Formula, Space group, Case, Theory, Remark, Result
the reaction SiClF3* → SiClF2* + F* on Si-terminated CoSi2(111), -, -, rev-vdW-DF2, -, Si-F distance in the transition state (breaking bond) 1.71 Å; magnitude of the transition state's imaginary frequency (rigid slab) 146 cm-1; net Bader charge on the adsorbate in the transition state -0.37 e; zero-point correction to the forward barrier -0.04 eV
amorphous In-Zn-O with In:Zn = 2:1, -, "O atom (bonded to 2 In and 2 Zn; to 2 In and 1 Zn without the defect; 2.65 Å from the defect) at interstitial H (charge -1; as H on metal; nearest metals In at 1.8 Å, In at 2.1 Å, In at 2.7 Å, Zn at 3.1 Å and Zn at 3.4 Å)", LAK on r2SCAN geometries, "such values missed their lab check; a learned potential made the glass; usually not the lowest form at this charge; the sign means little, as η is near 1", quadrupole coupling C_Q of ¹⁷O -2.48 MHz
bare a-InGaZnO₄ surface, -, "C atom (in C2H5; bonded to 3 H and C) of reacted GaEt3 (split into C4H10Ga (on O) and C2H5 (on Ga)), adsorbate coverage of 0.86 per nm²", r2SCAN ΔSCF on r2SCAN+rVV10 geometries, "its lab check passed, but had no case like this; one small patch, and a learned potential made the glass; other products may be lower", "core-level C 1s binding energy (from the vacuum level of the adsorbate-free surface, calibrated to one measured line) 290.11 eV"
clean Cu₂O(111), -, "ordered monolayer of the carboxylic acid C13H26O2 (R-COOH → RCOO* + H*, R = dodecyl, H* on a surface anion), molecular coverage 4.84 nm⁻², 3 per periodic cell", r2SCAN+rVV10 on rev-vdW-DF2 geometries, "not checked against measurements; a non-stoichiometric surface may be more stable; not every molecule is bonded to the surface; protons moved, so the layer isn't quite the equation's product; includes a rearrangement of the surface", "reaction energy per molecule (from the uncoated surface and the gas, negative if favourable) -2.35 eV"
amorphous Ga-Zn oxide (Ga:Zn = 2:1), -, "O atom (bonded to 2 Ga and 1 Zn at 1.87 to 1.90 Å), defect-free, quenched sample 2", r2SCAN with semicore states, such values missed their lab check; a learned potential made the glass, quadrupole coupling C_Q of ¹⁷O 4.96 MHz
vacancy-compensated Si-doped zinc-blende AlN (Si on 6.25% and vacancies on 2.08% of cation sites), -, "relaxed lattice parameters and positions (zero stress), one Al₄₄Si₃N₄₈ SQS, no configurational averaging", r²SCAN, not checked against measurements, energy relative to the wurtzite phase 51.8 meV per formula unit
CrB-type TaB, -, -, RPBE + Boltzmann transport, the same calculation in r2SCAN missed its lab check, phonon-limited resistivity at 673 K (along a) 32.7 μΩ cm; phonon-limited resistivity at 673 K (along b) 22.9 μΩ cm; phonon-limited resistivity at 673 K (along c) 21.8 μΩ cm; phonon-limited resistivity at 673 K (averaged over directions) 25.0 μΩ cm
gaseous IrMeCl, -, name: chloro(methyl)iridium, r2SCAN-D4//ωB97X-D3(BJ), not checked against measurements; a ground state's spin is unsure, adiabatic ionization energy 8.42 eV; vertical electron affinity 1.67 eV; anion vertical detachment energy (the anion is rearranged) 2.63 eV
CH₃C(C)CH₃ adsorbed on the Al/Co-terminated CoAl(110) surface, -, -, rev-vdW-DF2, -, net Bader charge on the adsorbate -0.79 e; work function change on adsorption (one adsorbate per 0.91 nm²) -0.70 eV; highest harmonic wavenumber of the adsorbate 2996 cm-1
clean (111) facet of Cu, -, "tetrakis(dimethylamido)zirconium adsorbed on a full inhibitor layer of butanethiol (bound by BuSH → C4H9S* + ½ H2; 6.1 per nm²), 1.48 nm² supercell", rev-vdW-DF2//r2SCAN+rVV10, not checked against measurements, molecular adsorption energy (negative if bound) -0.43 eV
polar orthorhombic Hf₀.₅Zr₀.₅O₂ (space group 29) with cation-site La at 6.25% and compensating O vacancies on 1.56% of the O sublattice, -, "film orientation (111), biaxial strain +1%, one Hf₁₅Zr₁₅La₂O₆₃ SQS, switching path: uniform, via Pbcm, oxygen through the cation planes", GGA-PBEsol, not checked against measurements, "switching barrier 141.9 meV per formula unit; energy of the reversed state relative to the start, with the dopants left in place 1.9 meV per formula unit; spontaneous polarization (half the charge switched along c) 67.1 μC/cm²"
Al₂O₃, R3̄c, "α-Al2O3 structure type, compressed along [101̄0] under uniaxial stress conditions", r²SCAN, -, distance between the Al-O neighbours that the load stretches most (at 10% compressive strain) 1.885 Å; distance between the Al-O neighbours that the load stretches most (at 12% compressive strain) 1.891 Å; distance between the Al-O neighbours that the load stretches most (at 14% compressive strain) 1.897 Å; distance between the Al-O neighbours that the load stretches most (at 16% compressive strain) 1.905 Å; distance between the Al-O neighbours that the load stretches most (at 18% compressive strain) 1.915 Å
amorphous In-Ga-Zn oxide (In:Ga:Zn = 1:4:1), -, "O atom (neighbours Ga at 1.91 Å (which has 5 O), Ga at 1.98 Å (6 O), In at 2.13 Å (5 O); 2.95 Å from the defect) at an O vacancy holding one H (charge -1; as H on metal; the missing O was bonded to 3 Ga; nearest metals Ga at 1.8 Å, Ga at 2.2 Å, Ga at 2.4 Å, Ga at 2.8 Å and Zn at 3.2 Å)", r²SCAN, "not checked against measurements; a learned potential made the glass; it may ionize in a larger cell; metals trap two of the electrons, and in HSE06 such forms are almost never as stable as charge +1; without the cell's charged background, about 0.2 eV higher per unit of positive charge; with the core hole its sign may differ", initial-state O 1s binding-energy shift (relative to its element's mean in the defect-free film) -0.20 eV; initial-state O 1s binding-energy shift (relative to the same atom without the defect) -0.70 eV
diamond cubic Si, -, "indium–vacancy complex (In_Si–V_Si), N↑ − N↓ equivalent to 2 μB at q = -1 and 1 μB at q = -2", DD-r2SCAN, it has rearranged away from the named sites; the spin is unsure; such values missed their lab check, vertical photoionization energy (electron release from charge -2) 0.07 eV; vertical emission energy if radiative (hole capture at charge -2) 1.08 eV
α-GaN, -, "hydrogen–nitrogen complex (Hᵢ–Nᵢ), charge +1, C1 symmetry, local vibrational mode: the 2nd highest of 7, a bend or wag of H across its bond to N", PBEsol at r2SCAN's lattice, -, harmonic wavenumber 1453 cm-1
"hydroxylated monoclinic ZrO2(-111), with 4.5 bridging OH per nm²", -, "HfCl4 adsorbed on a full inhibitor layer of acetylacetone (enol) (bound by Hacac + OH* → C5H7O2* + H2O; 3.0 per nm²), 1.33 nm² cell, gas at 10 Pa", transition-state theory on r2SCAN+rVV10, "not checked against measurements; the adsorbed precursor has a lower state, perhaps behind a barrier; with estimated vibrations", "log10 of the equilibrium fractional coverage by the intact molecule, ignoring reactions (250 °C) -9.9"
Si₃₆N₂₂C₂₈H₅₄ model of a-SiCN:H at 39 at% H, -, "reaction Si-H + CH3OH → Si-OCH3 + H2 of one molecule with one Si-H bond, at one 1.49 Å bond picked for a low product, with the attacked Si bonded to 1 H, 1 N and 2 C, and the leaving H to 1 Si", r2SCAN+rVV10, the glass is a bond-switching model, "theoretical gap of the cell at Γ (before the molecule comes) 3.94 eV; theoretical gap of the cell at Γ (with the molecule beside it, before it reacts) 3.97 eV; theoretical gap of the cell at Γ (at the transition state) 3.92 eV; theoretical gap of the cell at Γ (in the product) 3.98 eV"
a-SiO₂ slab with 4.1 surface OH per nm², -, "reaction C2H5O* + H2 → EtOH + H* at a full inhibitor layer of ethanol (bound by EtOH + OH* → C2H5O* + H2O; 3.4 per nm²), 1.45 nm² supercell, gas pressure 10 Pa", transition-state theory on rev-vdW-DF2//r2SCAN+rVV10, r2SCAN+rVV10 missed its lab check on layers' densities and losses; one patch of a glass that a learned potential made; the saddle covers only part of the step; the slab has a lower form, "log10 of the net rate per site in s⁻¹, ignoring competing reactions (150 °C) -22.8; log10 of the net rate per site in s⁻¹, ignoring competing reactions (250 °C) -17.9; log10 of the net rate per site in s⁻¹, ignoring competing reactions (350 °C) -14.6; log10 of the net rate per site in s⁻¹, ignoring competing reactions (450 °C) -12.2"
zinc-blende GaP, -, "titanium in an interstitial position (Tiᵢ), Δμi = 0 for all elements, relative to the elemental phases", HSE, a lower state may be missing; a hybrid suits this metal reservoir poorly; not checked against measurements, formation energy with Fermi level in mid gap 1.62 eV; most stable charge with Fermi level in mid gap 1 e; formation energy with Fermi level at valence band top (charge +3) -0.31 eV; formation energy with Fermi level at valence band top (charge +2) -0.21 eV; formation energy with Fermi level at valence band top (charge +1) 0.49 eV; formation energy with Fermi level at valence band top (charge 0) 2.56 eV
(0001)-oriented 4H-SiC whose topmost Si atoms each carry one chemisorbed H, -, "MoO2Cl2 adsorbed, 0.98 nm² supercell", r2SCAN+rVV10, on the hexagonally stacked one of this polytype's two terraces, "change in the cell's dipole moment on adsorption (positive if its positive end points outward) -0.10 e Å; zero-point correction to the adsorption energy 0.01 eV; harmonic entropy of adsorption (250 °C, 1 bar) -157 J/(mol K)"
neutral Ar atom interacting with a neutral Bi atom in vacuum, -, "lowest electronic state found, unrestricted calculation", scalar-relativistic r2SCAN, -, net number of unpaired spins (2.2 Å apart) 1; net number of unpaired spins (2.4 Å apart) 1; net number of unpaired spins (2.6 Å apart) 3; net number of unpaired spins (2.8 Å apart) 3; net number of unpaired spins (3 Å apart) 3; net number of unpaired spins (3.25 Å apart) 3
"antipolar orthorhombic HfO₂ (space group Pbca) in which yttrium and germanium substitute for 12.5% and 6.25% of the cations, respectively, and 3.12% of the oxygen sites are left empty to compensate", -, "relaxed lattice parameters and positions (zero stress), one Hf₂₆Y₄Ge₂O₆₂ SQS, no configurational averaging", r2SCAN+rVV10, -, volume per cation site 33.50 Å³
Ca₃Pd₂, R3̄, structure optimized with r2SCAN, PBEsol + Boltzmann transport with a constant relaxation time, the same calculation in r2SCAN missed its lab check on Hall coefficients for a constant mean free path; a component's sign depends on the scattering that is assumed, ordinary weak-field Hall coefficient at 295 K (negative if electron-like) (field along a) -3.80 ×10⁻¹⁰ m³/C; ordinary weak-field Hall coefficient at 295 K (negative if electron-like) (field along c) -12.5 ×10⁻¹⁰ m³/C; ordinary weak-field Hall coefficient at 295 K (negative if electron-like) (averaged over directions) -6.70 ×10⁻¹⁰ m³/C
(H₂)_i in a-GaZnO (Ga:Zn = 1:5), -, -, HSE06 (relaxed in HSE06), a learned potential made the glass; not checked against measurements, "standard deviation over sites beside voids of the lowest single-hop barrier (charge 0, from H2 to one H on metal and a hydroxyl) 0.22 eV; standard deviation over sites beside voids of the lowest single-hop barrier (charge 0, H2 moves to another place) 0.28 eV"
bixbyite In₂O₃, Ia3̄, "nickel-on-indium substitution (Ni_In), charge -1, spin 1, on the In site with 6 O at a mean 2.18 Å, about S6 symmetry, nucleus: O with 4 In at 2.13 to 2.23 Å, 4.55 Å from the atom with the most spin, mean of 6 alike", PBEsol on HSE06 geometries, -, isotropic ¹⁷O hyperfine coupling a 0.42 MHz; axial ¹⁷O hyperfine coupling b (A∥ = a + 2b) -0.39 MHz; quadrupole coupling eQVzz/h of ¹⁷O 1.40 MHz; net spin on the atom (in its Voronoi cell) 0.004 electrons
hcp Ru(0001) / about 10 Å of melt-quenched Ta₂ON / hcp Ru(0001) junction, -, "lowest-energy of 3 small samples, layers listed bottom to top, close-packed rows parallel", r²SCAN, a learned potential made the glass, mean Bader charge of the interlayer's O atoms -1.30 e; mean Bader charge of the interlayer's Ta atoms 1.74 e; mean Bader charge of the interlayer's N atoms -1.67 e
Si2N2O, Cmc21, "Al on Si's site next to a vacancy of N, charge -1, spin 1/2, about C1 symmetry, nucleus: Si with 1 O at 1.63 Å and 3 N at 1.70 to 1.72 Å, 5.81 Å from the atom with the most spin", HSE, -, net spin on the atom (in its Voronoi cell) 0.010 electrons; net s spin on the atom (in its PAW sphere) 0.003 electrons; net p spin on the atom (in its PAW sphere) 0.005 electrons; net d spin on the atom (in its PAW sphere) 0.002 electrons
wurtzite ZnO, -, "phosphorus-on-oxygen substitution (P_O), charge 0, spin 1/2, about C1 symmetry, nucleus: P with 4 Zn at 2.26 to 2.29 Å, part of the defect and with the most spin", DD-PBE0 on HSE06 geometries, the isotropic part lacks core polarization, isotropic ³¹P hyperfine coupling a 15.6 MHz; axial ³¹P hyperfine coupling b (A∥ = a + 2b) 215 MHz
gas-phase bond fission of IrO₂Cl yielding IrOCl + O, -, -, PBE0-D3(BJ)//ωB97X-D3(BJ), not checked against measurements, bond dissociation energy at 0 K 4.77 eV
reactant complex of the gas-phase reaction HfCpCl3 + HOSiH2OSiH2OH → Hf(OSiH2OSiH2OH)Cl3 + CpH, -, singlet; second reactant: a molecular model of a pair of neighbouring silanols; surface modeled: silica, PW6B95-D3(BJ)//ωB97X-D3(BJ), not checked against measurements, enthalpy at 298 K relative to the separated reactants -98.9 kJ/mol
gas-phase dissociation SnF4(NCMe) → SnF3(NCMe) + F, -, NCMe: acetonitrile, ωB97M-V//ωB97X-D3(BJ), not checked against measurements, bond dissociation energy at 0 K 4.75 eV
gas-phase dissociation Sn(allyl)⁻ (rearranged) → Sn + allyl⁻, -, -, ωB97M-V//ωB97X-D3(BJ), not checked against measurements; an atom's spin-orbit lowering may be too small, dissociation energy at 0 K 2.20 eV